## monoclinic hafnium oxide, La(Hf) center, charge +2, spin 3/2, about C1 symmetry, nucleus: O with 1 O at 2.09 Å and 4 Hf at 2.20 to 2.45 Å, 8.04 Å from the atom with the most spin
HSE06 results
remark: a lower, rearranged state exists
isotropic ¹⁷O hyperfine coupling a: -25.0 MHz
axial ¹⁷O hyperfine coupling b (A∥ = a + 2b): -24.6 MHz
quadrupole coupling eQVzz/h of ¹⁷O: -7.26 MHz
field-gradient asymmetry η: 0.05
net spin on the atom (in its Voronoi cell): 0.454 electrons
net s spin on the atom (in its PAW sphere): 0.012 electrons

## (110)-oriented silicon with hydrogen surface termination outside the reaction site, band of the Si-H stretch of SiH bonded to Ge and two Si (2 modes per cell) at the reacting site after the step Si2H6(g) → Si2H5* + H* (at two bonded surface atoms (bare Si and bare Ge)), 1.3 nm² supercell
rev-vdW-DF2 results
remark: not checked against measurements; the product may have lower forms
infrared intensity (per cell, field normal to the surface): 8.8 km/mol